At the HSE06-D3(BJ)//r²SCAN+rVV10 level, the reaction O-Zr(NMe2)3* + H2O → O-Zr(NMe2)2(OH)* + HNMe2 (co-reactant's ligand exchange; following O-H* + Zr(NMe2)4 → O-Zr(NMe2)3* + HNMe2; the grafted Zr is bonded to two O and one OH of the surface) on monoclinic HfO₂(001) bearing 7.6 bridging OH per nm² (hydroxylated) (1.06 nm² cell) (remark: r2SCAN+rVV10 missed its lab check on barriers; a higher saddle may lie on the way; a lower path may exist; the barrier may be largely the molecule's release from another site; the path ends above the lowest product, and the step's own rise may be far lower) shows an overall activation energy (maximum energy increase from any state to any later state, including desorption) of 1.01 eV.
At the r²SCAN on HSE06 geometries level, Os on Al's site in wurtzite AlN (P63mc) (charge -2, spin 3/2, about C3v symmetry, nucleus: Al with 4 N at 1.82 to 1.93 Å, 2.84 Å from the atom with the most spin, mean of 3 alike) (remark: the isotropic part lacks core polarization) shows an isotropic component of the aluminum-27 hyperfine interaction of 3.79 MHz and an axial part b of the aluminum-27 hyperfine interaction (A∥ = A_iso + 2b) of 0.64 MHz.
At the ωB97M-V//ωB97X-D3(BJ) level, gaseous Mn(SiH3)(CO)4 (name: tetracarbonyl(silyl)manganese) shows a Mn 3d component of the MO hosting the attached electron after geometry relaxation of the anion of 42 %, a C 2p component of the MO hosting the attached electron after geometry relaxation of the anion of 28 %, an O 2p component of the MO hosting the attached electron after geometry relaxation of the anion of 14 %, a C 2s component of the MO hosting the attached electron after geometry relaxation of the anion of 4 %, a portion of the geometry-optimised anion's extra-electron orbital falling outside the shells occupied in the free atoms of 5 % and a r.m.s. radius of the attached electron's orbital in the geometry-optimised anion of 1.8 angstrom.
According to PBEsol ΔSCF on r²SCAN+rVV10 geometries, a C atom (in a molecule with no bond to the surface; bonded to O and Mo; one of 6 alike) of intact adsorbed Mo(CO)6 on amorphous InGaZnO₄ surface with OH at an areal density of 6.9 nm⁻² (coverage 0.86 per nm²) (remark: not checked against measurements; one small patch, and a learned potential made the glass; the surface is metastable, as it has a lower form) has a core-level C 1s binding-energy shift relative to C bonded to O and Mo in gaseous hexacarbonylmolybdenum of -1.25 eV.
At the HSE06 level, a Si dangling bond (backed by two Si and one Ge) with added H near the interface of SiO2 on Si0.5Ge0.5(001) strained to Si (0.8 Å into the Si0.5Ge0.5 from interface 2) (remark: one site in one model; a lower structure may be missing; this method missed its lab check) shows a H binding energy, EF at the valence band top of Si₀.₅Ge₀.₅, reference interstitial H 8.4 Å into Si₀.₅Ge₀.₅, positive when bound of 2.44 eV, a dissociation energy to interstitial H 8.4 Å inside the Si₀.₅Ge₀.₅, Fermi level at the middle of the Si₀.₅Ge₀.₅ band gap of 2.53 eV and a H binding energy, interstitial reference 8.4 Å into the Si₀.₅Ge₀.₅ (positive = bound), n-type limit with EF at the Si₀.₅Ge₀.₅ CBM of 1.84 eV.
According to r²SCAN ΔSCF on r²SCAN+rVV10 geometries, a Ti atom (in I3Ti; bonded to 3 I, and to 4 Si and 3 Co of the surface) of reacted TiI4 (split into I3Ti (on Co and Si) and I (on Co and Si)) on pristine CoSi₂(111) terminated by a complete Si–Co–Si triple layer (coverage 0.91 per nm²) (remark: its lab check passed, but had no case like this; its calibration, in a metal, may not carry over; other products may be lower; less sure for a transition metal in a compound) has a Ti 2p3/2 BE (vs. EF, one-point calibration to experiment) of 454.30 eV.
At the r²SCAN level, P trapped at a vacancy in W (Pm-3n) (the lowest of the inequivalent W sites, vacancies in equilibrium, under 1 bar each of PH3 and H2, if no compound forms) (remark: not checked against measurements) shows a log₁₀ solubility of P (P/host atomic ratio) at 100 °C of -11.6, a log₁₀ solubility of P (P/host atomic ratio) at 400 °C of -5.6 and a log₁₀ solubility of P (P/host atomic ratio) at 800 °C of -2.7.
At the r²SCAN ΔSCF on r²SCAN+rVV10 geometries level, a C atom (bonded to 3 H and Si; C-Si 1.86 Å) of intact adsorbed SiMe3(NHSiMe3) on adsorbate-free β-Si₃N₄(0001) (coverage 0.67 per nm²) (remark: its lab check passed, but had no case like this; the surface is metastable, as it has a lower form; at best metastable, as a reacted form is lower) shows a C 1s core ionization energy (relative to the vacuum level of the surface with no adsorbate, calibrated using one experimental peak) of 289.55 eV.